{"formula": "a free-standing (110) film of 4 cation layers cut from rutile (P42/mnm) GeO2", "case": "2×1 cell, with 2 HF taken up on each face per 36 Å² cell", "xc": "r2SCAN+rVV10", "remark": "the same calculation in HSE06 missed its lab check; sensitive to the arrangement of H; the k-mesh can miss a band edge", "IP (bulk VBM, average of both sides) [eV]": 8.15}
{"formula": "free-standing (011) slab of polar orthorhombic (Pca21) ZrO2 with 8 cation layers", "case": "top and bottom surfaces each with 1 NH replacing oxygen per 38 Å² cell, polar direction c", "xc": "r2SCAN+rVV10", "remark": "not checked against measurements; it may have no barrier to the lower form; sensitive to the arrangement of H; only metastable; the k-mesh can miss a band edge", "ionization potential of the positively poled surface [eV]": 5.13, "ionization potential (IP) of the negative polar face [eV]": 6.20, "EA of the positively polarized surface [eV]": 2.02, "depth of the conduction band minimum below the vacuum level of the negative polar face [eV]": 3.09, "theoretical band gap (counting any surface states) [eV]": 3.1}
{"formula": "freestanding (100)-oriented film of rocksalt MgO (Fm-3m, 7 cation layers thick)", "case": "unpassivated slab, 3×3 in-plane supercell, 1 Be in place of Mg per 79 Å², dopants in the second cation plane", "xc": "one-shot HSE06 on r2SCAN+rVV10 orbitals and geometries", "remark": "not checked against measurements; the k-mesh can miss a band edge", "ionization energy of the surface near the dopants [eV]": 5.96, "ionization potential on the side away from the dopants [eV]": 6.27, "EEA at the dopant-side face [eV]": 1.14, "EA (far face) [eV]": 1.45, "theoretical band gap (counting any surface states) [eV]": 4.8}
{"formula": "free-standing (10-10)-cut membrane of corundum-structured Ga2O3 (R-3c) comprising 9 cationic layers", "case": "pristine surface, indexed using lattice parameters 5.0, 5.0 and 13.4 Å", "xc": "r2SCAN+rVV10", "remark": "not checked against measurements; the k-mesh can miss a band edge", "mean ionization potential (IP) of the top and bottom surfaces [eV]": 7.12, "mean of the top- and bottom-surface EAs [eV]": 4.64, "theoretical band gap (counting any surface states) [eV]": 2.5}
{"formula": "isolated slab with 6 metal-atom layers built from bulk antipolar Pbca HfO2 in the (010) orientation", "case": "Miller indices referred to a 10.0 × 5.2 × 5.0 Å cell, 2 HF adsorbed per 50 Å² surface cell on each side", "xc": "one-shot HSE06 on r2SCAN+rVV10 orbitals and geometries", "remark": "this method missed its lab check; sensitive to the arrangement of H; the k-mesh can miss a band edge", "IP (bulk VBM, average of both sides) [eV]": 8.61}
{"formula": "6-cation-layer (100) free-standing slab of ZnO in the body-centred tetragonal (P42/mnm) phase", "case": "indexed with a = 5.5 Å, b = 5.5 Å, c = 3.3 Å, (2×1) slab, each surface with 2 adsorbed H2O per 36 Å²", "xc": "one-shot HSE06 on r2SCAN+rVV10 orbitals and geometries", "remark": "not checked against measurements; sensitive to the arrangement of H; the k-mesh can miss a band edge", "mean ionization potential (IP) of the top and bottom surfaces [eV]": 6.80, "mean of the top- and bottom-surface EAs [eV]": 3.92, "theoretical band gap (counting any surface states) [eV]": 2.9}
{"formula": "a free-standing (111) film of 5 cation layers cut from cubic (fluorite, Fm-3m) CeO2", "case": "with 5 HF taken up on each face per 51 Å² cell", "xc": "one-shot HSE06 on r2SCAN+rVV10 orbitals and geometries", "remark": "not checked against measurements; some molecules are loosely bound and turn easily; sensitive to the arrangement of H; the k-mesh can miss a band edge", "mean ionization potential (IP) of the top and bottom surfaces [eV]": 8.60}
{"formula": "a free-standing (001) film of 6 cation layers cut from polar orthorhombic (Pca21) Hf0.5Zr0.5O2", "case": "polar axis c, Hf and Zr in alternate planes, 1×2 cell, with 2 × (OH⁻ added on the positive face and H⁺ added on the negative face), doped with 1 Ta for Hf and 1 N for O per 53 Å² cell, dopants in the outermost cation layer at the polarization's positive face", "xc": "r2SCAN+rVV10", "remark": "not checked against measurements; includes a lasting rearrangement of the host; sensitive to the arrangement of H; the k-mesh can miss a band edge", "ionization potential of the positively poled surface [eV]": 6.45, "ionization potential (IP) of the negative polar face [eV]": 5.94, "EA of the positively polarized surface [eV]": 2.52, "depth of the conduction band minimum below the vacuum level of the negative polar face [eV]": 2.00, "theoretical band gap (counting any surface states) [eV]": 3.9}
{"formula": "a free-standing (001) film of 6 cation layers cut from monoclinic (P21/c) HfO2", "case": "2×1 cell, bare, doped with 1 Ca for Hf and 1 O vacancy per 53 Å² cell, dopants in the second cation layer", "xc": "one-shot HSE06 on r2SCAN+rVV10 orbitals and geometries", "remark": "not checked against measurements; includes a lasting rearrangement of the host; includes a move of the O vacancy to the surface; the k-mesh can miss a band edge", "ionization energy of the surface near the dopants [eV]": 7.96, "ionization potential on the side away from the dopants [eV]": 8.20, "EEA at the dopant-side face [eV]": 2.63, "EA (far face) [eV]": 2.86, "theoretical band gap (counting any surface states) [eV]": 5.3}
{"formula": "free-standing SnO2 in the rutile structure (P42/mnm, (100) slab, thickness = 6 cation layers)", "case": "2×1, N-substituted faces, 1 × (2 N in place of 3 O) on each side per 30 Å² cell", "xc": "r2SCAN+rVV10", "remark": "not checked against measurements; the k-mesh can miss a band edge", "mean ionization potential (IP) of the top and bottom surfaces [eV]": 6.25, "mean of the top- and bottom-surface EAs [eV]": 5.15, "theoretical band gap (counting any surface states) [eV]": 1.1}
{"formula": "isolated slab with 6 metal-atom layers built from bulk antipolar Pbca Hf0.5Zr0.5O2 in the (001) orientation", "case": "indexed on a 10.0 × 5.2 × 5.1 Å cell, Hf and Zr in alternate planes, bare, doped with 1 Ge for Hf per 53 Å² cell, dopants in the second cation layer", "xc": "r2SCAN+rVV10", "remark": "not checked against measurements; the k-mesh can miss a band edge", "ionization energy of the surface near the dopants [eV]": 7.68, "ionization potential on the side away from the dopants [eV]": 6.70, "EEA at the dopant-side face [eV]": 4.07, "EA (far face) [eV]": 3.09, "theoretical band gap (counting any surface states) [eV]": 3.6}
{"formula": "substrate-free HfO2 film 6 cation layers thick, cut parallel to the (111) plane of the monoclinic P21/c crystal", "case": "clean surfaces, 1 substitutional La_Hf and 1 H interstitial in a 49 Å² lateral cell, dopants in the second cation layer", "xc": "r2SCAN+rVV10", "remark": "not checked against measurements; the k-mesh can miss a band edge", "ionization energy of the surface near the dopants [eV]": 6.54, "ionization potential on the side away from the dopants [eV]": 6.83, "EEA at the dopant-side face [eV]": 2.36, "EA (far face) [eV]": 2.65, "theoretical band gap (counting any surface states) [eV]": 4.2}
{"formula": "a free-standing (101) film of 6 cation layers cut from tetragonal (P42/nmc) ZrO2", "case": "indexed on a 3.6 × 3.6 × 5.2 Å cell, with 2 H2O taken up on each face, doped with 1 Ge for Zr per 45 Å² cell, dopants in the middle layers", "xc": "one-shot HSE06 on r2SCAN+rVV10 orbitals and geometries", "remark": "not checked against measurements; sensitive to the arrangement of H; the k-mesh can miss a band edge", "mean ionization potential (IP) of the top and bottom surfaces [eV]": 7.66, "mean of the top- and bottom-surface EAs [eV]": 1.71, "theoretical band gap (counting any surface states) [eV]": 6.0}
{"formula": "free-standing (111) slab of polar orthorhombic (Pca21) Hf0.5Zr0.5O2 with 5 cation layers", "case": "polar axis ∥ c, Hf–Zr alternating planes, 1(+O²⁻ on +P face, −O²⁻ on −P face) per 45 Å²", "xc": "r2SCAN+rVV10", "remark": "the same calculation in HSE06 missed its lab check; the k-mesh can miss a band edge", "IE from the bulk valence band edge (P⁺ face) [eV]": 6.31}
{"formula": "substrate-free ZrO2 film 6 cation layers thick, cut parallel to the (001) plane of the monoclinic P21/c crystal", "case": "2×1 cell, bare, 1 Be on Zr sites and 1 O vacancy per 54 Å² cell, dopants in the middle layers", "xc": "r2SCAN+rVV10", "remark": "not checked against measurements; the doped film is only metastable; the k-mesh can miss a band edge", "ionisation energy on the higher-vacuum-level side [eV]": 8.15, "ionisation potential referenced to the lower of the two faces' vacuum levels [eV]": 7.88, "higher-vacuum-level-side electron affinity [eV]": 4.23, "lower-vacuum-level-side electron affinity [eV]": 3.97, "theoretical band gap (counting any surface states) [eV]": 3.9}
{"formula": "slab model of the tetragonal Hf0.5Zr0.5O2 (101) surface (P42/nmc, free-standing, 6 cation layers)", "case": "indexed on a 3.6 × 3.6 × 5.2 Å cell, Hf and Zr in alternate planes, 1×2 cell, bare, doped with 2 La for Hf and 1 O vacancy per 90 Å² cell, dopants in the middle layers", "xc": "r2SCAN+rVV10", "remark": "not checked against measurements; the doped film is only metastable; the k-mesh can miss a band edge", "ionization energy of the face with the higher pre-doping vacuum level [eV]": 7.10, "ionisation potential at the surface with the lower vacuum level before doping [eV]": 7.06, "electron affinity at the face with the higher vacuum level before doping [eV]": 2.98, "EA, face with the lower undoped vacuum level [eV]": 2.94, "theoretical band gap (counting any surface states) [eV]": 4.1}